Computed values

At the level of a mean-field microkinetic model on RPBE//rev-vdW-DF2 (worse than guessing on published processes), thermal ALD of Ni on Ni(111) from NiCp(NO), then O2, then CH3OH (doses: 10 Pa for 2 s then 100 Pa for 10 s then 100 Pa for 10 s, with 5 s purges) (remark: this model missed its lab check; the model has no sink for the precursor's carbon, so any that stays limits growth; saturation is unsure, as dense layers rebuild the surface; no growth of Ni, with solid C favoured; that may be false, as this functional puts deposition too far uphill) shows a net growth per cycle (GPC) of Ni at 100 °C of 0.00 atoms/nm² and a net growth per cycle (GPC) of Ni at 200 °C of 0.12 atoms/nm². According to a mean-field microkinetic model on r²SCAN+rVV10//rev-vdW-DF2 (worse than guessing on published processes), Ni₂Si thermal ALD (Ni(CO)₄ → Si₂Cl₆ → H₂) on Ni-terminated delta-Ni₂Si(100) (b < a < c) (doses: 10 Pa for 2 s then 100 Pa for 10 s then 100 Pa for 10 s, with 5 s purges) (remark: this model missed its lab check; growth from the precursor alone may be false; the model has no sink for the precursor's carbon, so any that stays limits growth; unlimited, CVD-like growth from an endless supply of gas, off the film's composition, with solid SiO2 favoured) has a net growth per cycle (GPC) of Ni at 100 °C of 680 atoms/nm² and a net growth per cycle (GPC) of Si at 100 °C of 0.025 atoms/nm². At the level of a mean-field microkinetic model on RPBE//rev-vdW-DF2 (worse than guessing on published processes), thermal ALD of NiSi on Ni/Si-terminated NiSi(010) (axes b < a < c) from NiCp2, then Si2Cl6, then H2 (doses: 10 Pa for 2 s then 100 Pa for 10 s then 100 Pa for 10 s, with 5 s purges) (remark: this model missed its lab check; may include a sideways shift of the top layer, which this method favours; growth from the precursor alone may be false; the model has no sink for the precursor's carbon, so any that stays limits growth; saturation is unsure, as dense layers rebuild the surface; no growth of NiSi; that may be false, as this functional puts deposition too far uphill) shows a net growth per cycle (GPC) of Ni at 100 °C of 0.00 atoms/nm², a net growth per cycle (GPC) of Si at 100 °C of 0.00 atoms/nm², a net growth per cycle (GPC) of Ni at 200 °C of 0.0077 atoms/nm², a net growth per cycle (GPC) of Si at 200 °C of 0.00 atoms/nm², a net growth per cycle (GPC) of Ni at 300 °C of 0.013 atoms/nm² and a net growth per cycle (GPC) of Si at 300 °C of 0.00 atoms/nm².